When a neutral aluminum vacancy (site 6 of 7) in Al7As4P3 [P1, no. 1] (28-site supercell) is calculated with PBEsol+SOC (remark: doubtful: the moment doesn't fit the electron count, so bands are partly filled on this k-mesh), the net spin moment of the cell is 1.341 μB, the largest spin moment on one atom is 0.225 μB and the largest orbital moment on one atom, in size is 0.004 μB.
When the (110) surface of GaIrMgTi [F-43m, no. 216] (19.7-Å-thick slab) is calculated with GAM (remark: doubtful: it includes the strain energy of another functional's geometry), the surface energy is 2.2 J/m².
When the (110) surface of FePt5Zn4 [P4/mmm] (7.9 Å film) is calculated with HISS, the net moment is 0.4 μB per atom.
When the (101) surface of AgBa4In [P4/mmm, no. 123] (15.9-Å-thick slab) is calculated with DFT (r2SCAN), the density of states within about 0.2 eV of the Fermi level is 1.070 states/eV per atom.
When a neutral carbon interstitial defect in Ga3Rh4Sc [Pmmm, no. 47] (32-site supercell) is calculated with hybrid DFT (HSE06), the density of states within about 0.4 eV of the Fermi level is 0.234 states/eV per atom.
When a neutral Ni vacancy in Y5NiPb3 [P63/mcm] (36-atom cell) is calculated with BLYP, the density of states within about 0.4 eV of the Fermi level is 0.752 states/eV per atom.
When the (110) surface of NaCl-type tin monoselenide (6.3-Å-thick slab) is calculated with DFT-PBEsol, the surface energy is 0.5 J/m².
We ran r2SCAN+rVV10 on Co2Ge4Zr3 [C2/m, no. 12] (remark: doubtful: it includes the strain energy of another functional's geometry) and found that its energy of formation is -0.6 eV per atom.
We ran DFT (r2SCAN) on the (11-20) surface of NaAcPo2 [R-3m] (9.6 Å film) and found that its ionization potential is 4.5 eV.
When the (110) surface of MoPt [Pmma] (8.1 Å film) is calculated with hybrid DFT (HSE06), the work function is 4.5 eV.
When bulk Tl2CdGeSe4 (tetragonal, I-42m) is measured, the band gap is 1.71 eV. When the (001) surface of Tl2CdGeSe4 [I-42m] (6.7 Å film) is calculated with DFT (r2SCAN), the computed band gap is 0.2 eV.
When germanium replacing boron in bandylite (BClCuH4O4) (1/4 substitution) is calculated with WC, the net spin moment of the cell is 3 μB and the largest spin moment on one atom is 0.544 μB.